Calculated properties

Formula; Space group; Case; Functional; Remark; Result
amorphous HfO2 with 6.7 OH per 100 Å² of surface; -; "reaction [C5H7O2]* + Ru(EtCp)2 → EtCp* + [C5H7O2]Ru(EtCp)* (Ru(EtCp)2 = bis(ethylcyclopentadienyl)ruthenium) at a full inhibitor layer of acetylacetone (enol) (bound by Hacac + OH* → C5H7O2* + H2O; 3.3 per nm²), 1.19 nm² of surface per supercell"; HSE06-D3(BJ)//r²SCAN+rVV10; "not checked against measurements; crowded by its periodic images; from a constrained structure, not a true saddle; one patch of a glass that a learned potential made"; Ea from the adsorbed state 4.85 eV
electron-impact fragmentation of SiF2I gas into the cation SiFI⁺ and the atomic anion F⁻; -; -; B2GP-PLYP-D3(BJ)//ωB97X-D3(BJ); not checked against measurements; minimum energy thermochemically required for the reaction at 0 K 10.65 eV
4H-SiC; P63mc; B on C's site next to B on Si's site, 4H polytype, charge -1, spin 1/2, on the hexagonal site of Si and the quasi-cubic site of C, about Cs symmetry, nucleus: B with 3 C at 1.69 to 1.70 Å, part of the defect, 2.05 Å from the atom with the most spin; DFT-HSE06; in a test radical the isotropic part was over 25% off the all-electron value; "isotropic hyperfine parameter a for ¹¹B 11.2 MHz; A_dip(¹¹B) (A∥ = A_iso + 2A_dip) 17.4 MHz"
MoSi2 (molybdenum disilicide); I4/mmm; Si-site Zn; LAK + defect scattering theory; "not checked against measurements; only the initial slope, as a whole at.% may add far less; may not be converged with the cell's size"; direction-averaged residual resistivity per atomic percent in the dilute limit 72.8 μΩ cm per at.%
(101) surface of α-cristobalite SiO2 with a single-silanol density of 4.9 nm⁻²; -; etch step (*CH2)SiF2(CH3) + HF(g) + NH3(g) → *CH3 + NH3(g) + SiF3(CH3)(g) (HF breaking the last Si-C back bond, with NH3 as the proton's relay), simulation box with 1.63 nm² in-plane area; HSE06-D3(BJ)//r²SCAN+rVV10 with a CCSD(T) cluster correction; not checked against measurements; "E_rxn (non-interacting products minus non-interacting reactants) -1.14 eV; reaction energy before product desorption (relative to isolated reactants) -2.14 eV; energy to remove the two co-adsorbed product molecules to the gas phase 1.00 eV"
lone Cu adatom on an Mo-doped Cu(100) surface (1/4 of top-layer sites substituted); -; -; RPBE; "not checked against measurements; the added element's arrangement is assumed"; "lowest hopping diffusion barrier 0.421 eV; exchange-mechanism migration barrier of the adatom at the surface 0.695 eV"
amorphous SiOCN with 11% H (modelled as Si40O40N18C10H14); -; reaction Si-N + H2 → Si-H + H-N of one molecule with one Si-N bond, at one 1.73 Å bond picked as typical, with the attacked Si bonded to 2 O, 1 N and 1 C, and the leaving N to 3 Si at angles of 116° and 118° to the bond, with the molecule beside it, before it reacts; r²SCAN+rVV10; the glass is a bond-switching model; "Si–N distance (attacked atom to leaving atom) 1.73 Å; distance from the molecule-derived attacking H to the attacked Si site 5.38 Å; distance d(H–H) between the molecule's attacking atom and the atom being transferred 0.75 Å; d(N_leaving–H_transferred) 4.91 Å"
Ti5Si3(0001) slab with one O atom substituted at the Si site 5.1 Å below its Si/Ti-terminated surface; -; off-site relaxation of O; rev-vdW-DF2; this method missed its lab check on pure metals; formation energy of substitutional O on the Si site relative to H2O(g) − H2(g) and Si(s) 1.23 eV
H/Si(100)-(2×1) (1 H per dimer atom) + HCl (2.5 nm⁻²); -; recoil ejection of H from the surface, H bonded to 1 surface Si atom and 0.32 Å lower than the highest atom, initial velocity along the outward normal, 1.18 nm² supercell, T = 0 K; DFT-r2SCAN; -; "bond length d_H–Si to the substrate before the impulse 1.48 Å; net atomic charge from Bader analysis of the H atom about to be kicked -0.60 e"
O3 adsorbed on the Rh(111) surface with 1.3 preadsorbed acetylacetonate ligands per nm²; -; 1.57 nm² cell, acac: acetylacetonate; rev-vdW-DF2; "an adsorbed state may be short-lived; only a state on top of the layer, and a chemisorbed one may have been missed; it may split as it lands"; O–O bond length in the adsorbate 1.30 Å
nitrogen substituting for oxygen in amorphous indium gallium zinc oxide (In:Ga:Zn = 1:1:4); -; in place of an O atom that was bonded to two Ga (1.84, 1.88 Å) and two Zn (2.02, 2.25 Å); HISS; "a learned potential made the glass; not checked against measurements, and a related check on crystals missed; a single hole may be bound too weakly; one site in one model; includes a lasting rearrangement of the glass"; effective U of the defect -0.48 eV
hydrolytic cleavage of the silicon–oxygen bond of the SiO2 model compound Si(OH)F2-OSiH3 facilitated by aqueous HF; -; 3 additional explicit H₂O, etchant at 1 mol L⁻¹, associative reaction path; LC-ωPBE-D3(BJ)/SMD//B3LYP-D4; "this method missed its lab check; the change with temperature is unreliable"; per-bond log10 TST rate (rate in s⁻¹) for 1 M etchant at T = 80 °C 3.1